Computed values

When AuNi2 (space group Immm) is calculated with PBEsol, the formation enthalpy is 0.10 eV atom⁻¹. When orthorhombic N2WZr (space group Pmm2, #25) is calculated with PET-OMat-S (machine-learned potential), the formation enthalpy is -0.94 eV atom⁻¹. When YZr2Ni3Al3 (space group Ima2) is calculated with LDA (remark: doubtful: it includes the strain energy of another functional's geometry), the formation enthalpy is -0.65 eV atom⁻¹. When orthorhombic Cs2O (space group Pnnm, #58) is calculated with PBEsol, the formation enthalpy is -1.01 eV atom⁻¹. When Cs2O (R-3m) is measured, the formation enthalpy is -82.1 kcal/mol (298 K). When tetragonal Ca2O6SnTi (space group P4/mmm, #123) is calculated with vdW-DF-cx (remark: doubtful: it includes the strain energy of another functional's geometry), the formation enthalpy is -2.89 eV atom⁻¹. When hexagonal Al3C3Lu (space group P6_3/mmc, #194) is calculated with optB88-vdW (remark: doubtful: it includes the strain energy of another functional's geometry), the formation enthalpy is -0.51 eV atom⁻¹. We ran PBEsol on tetragonal BaO6SnTi2 (space group P4/mmm, #123) and found that its formation enthalpy is -2.76 eV atom⁻¹. When rhombohedral Co3GeRuSi3 (space group R3, #146) is calculated with LDA, the formation enthalpy is -0.59 eV atom⁻¹. We ran PBE on tetragonal GeO8Ta3 (space group I-42m, #121) and found that its formation enthalpy is -2.29 eV atom⁻¹. When orthorhombic B2MgSi2 (space group Pnnm, #58) is calculated with r2SCAN, the formation enthalpy is 0.14 eV atom⁻¹. We ran PBE on trigonal C2Ge2Si3Zr (space group P3m1, #156) and found that its formation enthalpy is 0.13 eV atom⁻¹. We ran WC on tetragonal Ba2GaO6Ta (space group P4/mmm, #123) (remark: doubtful: it includes the strain energy of another functional's geometry) and found that its formation enthalpy is -2.78 eV atom⁻¹. We ran r2SCAN on rhombohedral Li8O6W (space group R-3, #148) (remark: doubtful: it includes the strain energy of another functional's geometry) and found that its formation enthalpy is -2.01 eV atom⁻¹. When trigonal S2Se2TaW (space group P3m1, #156) is calculated with PBE+D3(BJ), the formation enthalpy is -0.85 eV atom⁻¹. We ran revPBE on Lu3Sc5Te (space group P-62m) (remark: doubtful: it includes the strain energy of another functional's geometry) and found that its formation enthalpy is -0.27 eV atom⁻¹. When trigonal B3Ga2N6Y (space group P3m1, #156) is calculated with WC (remark: doubtful: it includes the strain energy of another functional's geometry), the formation enthalpy is -0.42 eV atom⁻¹.